Computed values

[r²SCAN] Rb3CePu2O9 (space group Cm): first-neighbor distance r(Pu–O) = 1.92 Å, first-neighbor distance r(Ce–O) = 2.12 Å, first-neighbor distance r(Rb–O) = 3.00 Å
[r²SCAN] Na2SbF6 (space group P4_2/mnm): first-neighbor distance r(Sb–F) = 2.04 Å, first-neighbor distance r(Na–F) = 2.26 Å
[r²SCAN] Sc6Ru5In (space group Immm): first-neighbor distance r(Sc–Ru) = 2.73 Å, first-neighbor distance r(Sc–In) = 2.91 Å
[r²SCAN] Sc3Cu2Ga (space group P-3m1): first-neighbor distance r(Sc–Cu) = 2.77 Å, first-neighbor distance r(Sc–Ga) = 2.84 Å
[r²SCAN] YPdZn (space group C2/m): first-neighbor distance r(Pd–Zn) = 2.56 Å, first-neighbor distance r(Y–Pd) = 2.86 Å
[r²SCAN] CrMn2Pd9 (space group P4/mmm): first-neighbor distance r(Cr–Pd) = 2.75 Å, NN Pd–Pd separation = 2.75 Å, first-neighbor distance r(Mn–Pd) = 2.76 Å
[r2SCAN+rVV10] NaCa2ScTe4 (space group P2/m): first-neighbor distance r(Sc–Te) = 2.95 Å, first-neighbor distance r(Na–Te) = 3.07 Å, first-neighbor distance r(Ca–Te) = 3.09 Å
[r²SCAN] CaCuP4O12 (space group C2/c): first-neighbor distance r(P–O) = 1.47 Å, first-neighbor distance r(Cu–O) = 1.97 Å, first-neighbor distance r(Ca–O) = 2.24 Å
[r²SCAN] Cu3Ga2(SeO3)6 (space group P2_1/c): first-neighbor distance r(Se–O) = 1.69 Å, first-neighbor distance r(Ga–O) = 1.92 Å, first-neighbor distance r(Cu–O) = 1.93 Å
[r2SCAN+rVV10] CeEuP2 (space group R-3m): first-neighbor distance r(Ce–P) = 2.87 Å, first-neighbor distance r(Eu–P) = 2.98 Å
[r2SCAN+rVV10] Rb2NiWS4 (space group Fddd): first-neighbor distance r(W–S) = 2.23 Å, first-neighbor distance r(Ni–S) = 2.24 Å, first-neighbor distance r(Rb–S) = 3.39 Å
[r²SCAN] Mg5Pd3Ag (space group P6_3/mcm): first-neighbor distance r(Mg–Pd) = 2.63 Å, first-neighbor distance r(Mg–Ag) = 2.78 Å, NN Mg–Mg separation = 2.80 Å
[r²SCAN] Ba2Au4ZnGa3 (space group P-4m2): first-neighbor distance r(Au–Ga) = 2.65 Å, first-neighbor distance r(Au–Zn) = 2.67 Å, first-neighbor distance r(Ba–Zn) = 3.47 Å
[r2SCAN+U+rVV10] NaTlCo2Cl6 (space group C2/c): first-neighbor distance r(Co–Cl) = 2.23 Å, first-neighbor distance r(Na–Cl) = 2.71 Å, first-neighbor distance r(Tl–Cl) = 3.15 Å
[r²SCAN] Y8IrIn3 (space group P6_3mc): first-neighbor distance r(Y–Ir) = 2.79 Å, first-neighbor distance r(Y–In) = 3.08 Å
[r2SCAN+rVV10] BaSr3Sb2O (space group I4mm): first-neighbor distance r(Sr–O) = 2.51 Å, first-neighbor distance r(Ba–O) = 3.37 Å, first-neighbor distance r(Ba–Sb) = 3.39 Å, first-neighbor distance r(Sr–Sb) = 3.42 Å
[r2SCAN+rVV10] C11H11CuN3O8 (space group P-1): first-neighbor distance r(Cu–N) = 1.93 Å
[r²SCAN] Zr6PtAs2 (space group P-62m): first-neighbor distance r(Zr–Pt) = 2.68 Å, first-neighbor distance r(Zr–As) = 2.85 Å
[r²SCAN] VCrP2 (space group Pmc21): first-neighbor distance r(V–P) = 2.37 Å, first-neighbor distance r(Cr–P) = 2.41 Å
[r2SCAN+rVV10] KHgSbBr6 (space group P312): first-neighbor distance r(Hg–Br) = 2.82 Å, first-neighbor distance r(Sb–Br) = 2.82 Å, first-neighbor distance r(K–Br) = 3.23 Å
[r2SCAN+U] Cs2InPuCl6 (space group P21/c): first-neighbor distance r(Pu–Cl) = 2.72 Å, first-neighbor distance r(In–Cl) = 3.10 Å, first-neighbor distance r(Cs–Cl) = 3.50 Å
[r²SCAN] Ba2Pt3Zn (space group Pmm2): first-neighbor distance r(Pt–Zn) = 2.50 Å, NN Pt–Pt separation = 2.60 Å, first-neighbor distance r(Ba–Pt) = 3.37 Å
[r2SCAN+rVV10] Tl3CuO2 (space group Pnnm): first-neighbor distance r(Cu–O) = 1.79 Å, first-neighbor distance r(Tl–O) = 2.36 Å
[r²SCAN] Y4ScP5 (space group I4/m): first-neighbor distance r(Sc–P) = 2.73 Å, first-neighbor distance r(Y–P) = 2.80 Å
[r²SCAN] BaSmCuO2(BO3) (space group P4bm): first-neighbor distance r(B–O) = 1.38 Å, first-neighbor distance r(Cu–O) = 1.92 Å, first-neighbor distance r(Sm–O) = 2.44 Å, first-neighbor distance r(Ba–O) = 2.78 Å
[r²SCAN] FeRh4 (space group C2/m): NN Rh–Rh separation = 2.62 Å, first-neighbor distance r(Fe–Rh) = 2.63 Å
[r²SCAN] NiPt5Ag2 (space group I4/mmm): first-neighbor distance r(Ni–Pt) = 2.70 Å, NN Pt–Pt separation = 2.70 Å, NN Ag–Ag separation = 2.76 Å
[r²SCAN] SrPtIn (space group Pnma): first-neighbor distance r(Pt–In) = 2.82 Å, first-neighbor distance r(Sr–Pt) = 3.17 Å
[r²SCAN] La2Rh3CuSi4 (space group P-4m2): first-neighbor distance r(Rh–Si) = 2.44 Å, first-neighbor distance r(Cu–Si) = 2.45 Å, first-neighbor distance r(La–Si) = 3.23 Å
[r2SCAN+rVV10] C6H8Cl2N4 (space group C2/c): first-neighbor distance r(H–N) = 1.05 Å, first-neighbor distance r(C–H) = 1.08 Å, NN C–C separation = 1.40 Å, first-neighbor distance r(H–Cl) = 1.98 Å
[r²SCAN] La2Y3In (space group Cmmm): first-neighbor distance r(Y–In) = 3.19 Å, first-neighbor distance r(La–Y) = 3.48 Å
[r2SCAN+rVV10] C6HOF5 (space group P2_1/c): first-neighbor distance r(H–O) = 0.98 Å, first-neighbor distance r(C–F) = 1.33 Å, first-neighbor distance r(C–O) = 1.35 Å